With GGA-PBEsol, we obtain for a neutral Mg-on-In antisite (Mg_In) in InIr2Mg in Fm-3m (vs. pure elements, 32 atoms/cell) (remark: doubtful) a formation energy E_f of 0.02 eV.